Ti2CuPd5 (I4/mmm)
functional: DFT-r2SCAN
E_form: -0.53 eV per atom